First-principles data

* hexagonal CoSe: r2SCAN+rVV10 magnitude of the spin polarisation P at the Fermi energy 8 %, energy of the lowest non-ferromagnetic order relative to the ferromagnetic state 9.1 meV per magnetic atom